Calculated properties

HSE gives a (11-20)-oriented surface of ordered AlAs0.25Sb0.75 (space group P3m1, #156) (8.5 Å film) an IP of 5.51 eV. GGA-PBEsol gives the (010) surface of CdZn3S4 (space group Cm) (9.6 Å film) an IP of 6.07 eV. WC predicts that a (11-20)-oriented surface of ordered Mg0.4Zn0.6S0.6Te0.4 (space group R3m, #160) (8.2 Å film) has an IP of 5.50 eV. r²SCAN predicts that a (010)-oriented surface of Bi5InMg6 (space group P-1, #2) (13.1 Å film) has an IP of 4.11 eV. TPSS predicts that a (001)-oriented surface of alpha-cristobalite beryllium difluoride (5.0 Å film) has an IP of 9.43 eV. DFT-LDA predicts that a (010)-oriented surface of CdSiN2 (space group Pna21, #33) (16.7 Å film) has an IP of 5.92 eV. HSE predicts that a (100)-oriented surface of CdSr2PAs (space group Cmc21, #36) (8.7 Å film) has an IP of 3.91 eV. r2SCAN+D4+SOC gives a (11-20)-oriented surface of ordered MgS0.5Te0.5 (space group R3m, #160) (12.8 Å film) an IP of 5.66 eV.